## Th2N2Se (P-3m1), S substituting for Se, 1 in 6
PET-OMat-S (machine-learned potential) results
substitution energy: -0.3 eV

## Ge-III, substitutional Mn (site 1 of 2), site fraction 1/48
MACE-MPA-0 (machine-learned potential) results
substitution energy: 1.2 eV

## HfZrCS (P-6m2), substitutional P on the S site (next to 6 Hf), site fraction 1/8
DFT (r2SCAN) results
substitution energy: 0.8 eV

## CdZn2S3 (R3m), substitutional Hg on the Zn site (site 1 of 2), site fraction 1/8
PET-OMat-S (machine-learned potential) results
substitution energy: 1.4 eV